According to DFT-HSE06, Au on the Hf site (AuHf) in monoclinic hafnium oxide (charge +2, spin 1/2, about C1 symmetry, nucleus: O with 1 Au at 2.01 Å and 2 Hf at 2.16 to 2.22 Å, 2.64 Å from the atom with the most spin) has a net p spin on the atom (in its PAW sphere) of 0.029 electrons.

At the r²SCAN+rVV10 on r²SCAN geometries level, one In interstitial in hydrogenated amorphous silicon carbide, a-SiC:H, at 42% H (averaged over cells with only the lowest-energy site of each counted) (remark: not checked against measurements; the glass is a bond-switching model) shows a transition level above valence band (+1/0) of 1.51 eV.

At the DD-r²SCAN + one-dimensional multiphonon theory with HSE06 coupling level, Ag on the Ga site (AgGa) in monoclinic IGZO (space group P2/m) (cation-ordered cell, M = 0 μB at charge 0, M = 1 μB at charge -1) (remark: such values missed their lab check badly, and real capture can be far faster) shows a direct multiphonon capture cross-section at 300 K (electron capture at charge 0) of 2.1e-18 cm².

At the HSE06//r²SCAN+rVV10 level, Si0.5Ge0.5(100)-(2×1), with one H on each dimer atom, after replacing 3.3 H per nm² by Cl (in-plane supercell area: 1.23 nm2) (remark: one random arrangement of the alloy; r2SCAN+rVV10 missed its lab check on level shifts) shows a shift of the vacuum level from the unmodified surface (against the potential deep in the slab) of 0.70 eV.

At the r²SCAN + a Boltzmann size-effect model level, tetragonal Pd5AgP (space group P4/mmm) ((100)-oriented single crystal, current in the (100) plane at 90° to [010], completely diffuse boundary scattering at the surfaces) (remark: not checked against measurements; its bulk resistivity comes from a calculation that missed its lab check) shows a square-wire resistivity at 295 K (5 nm wide) of 37.3 μΩ cm, a square-wire resistivity at 295 K (10 nm wide) of 24.2 μΩ cm and a square-wire resistivity at 295 K (20 nm wide) of 17.3 μΩ cm.

At the PBEsol + defect scattering theory level, interstitial Cl in Al2Ti (space group Cmmm) (with the a axis shorter than b) (remark: not checked against measurements; a host atom left its site as it relaxed) shows a residual resistivity in the dilute limit (averaged over directions) of 36.5 μΩ cm per at.%.

At the r²SCAN+rVV10 level, the band of the antisymmetric N-H stretch of hydrogen-bonded NH2 bonded to Si (the higher in wavenumber of 2 such; one mode per cell) at the reacting site after the step N-MoF5* + NH3 → N-MoF4(NH2)* + HF (earlier: MoF6 binds at N-H and loses F as HF; one surface proton had also moved) on β-Si3N4(0001) with NH2 and NH coverages of 6.0 and 6.0 nm⁻² (slab model with a cell area of 1.5 nm²) (remark: such values missed their lab check in r2SCAN+rVV10; the product may have lower forms) shows a harmonic wavenumber of 3653 cm-1 and a harmonic wavenumber with D in place of H of 2692 cm-1.

According to rev-vdW-DF2, the band of the symmetric Ge-H stretch of GeH3 bonded to Ge (one mode per cell) at the reacting site before the step GeH3* → GeH* + H2(g) (at two bonded surface atoms (Ge-GeH3 and Ge-H)) on Si(110) covered with hydrogen except at the reacting site (slab model with a cell area of 1.3 nm²) has a mean length of the stretching bonds of 1.544 Å.